Computed values

At the r2SCAN+rVV10 level, a Pca2_1 Hf0.5Zr0.5O2 (001) slab in vacuum (4 cation layers) (bare slab with optimized in-plane lattice, c as the polar axis, Hf planes alternating with Zr planes, areas and positive/negative faces defined as cut) (remark: not checked against measurements) shows a bulk energy of the parent phase with respect to monoclinic P21/c bulk of 39.3 meV per cation.
At the PBEsol on r2SCAN+rVV10 geometries level, a free-standing ZrO2 slab (parent phase: tetragonal P42/nmc, orientation: (112), cation layers: 8) (Miller indices referred to a 3.6 × 3.6 × 5.2 Å cell, 3 HF adsorbed per 37 Å² surface cell on each side) (remark: not checked against measurements) shows a bulk energy of the parent phase with respect to monoclinic P21/c bulk of 78.7 meV per cation.
According to LDA on r2SCAN+rVV10 geometries, a free-standing (011) film of 8 cation layers cut from polar orthorhombic (Pca21) HfO2 (polar axis c, in-plane lattice relaxed, with areas as cut, bare, faces named by its polarization as cut) (remark: not checked against measurements) has a bulk energy of the parent phase with respect to monoclinic P21/c bulk of 48.6 meV per cation.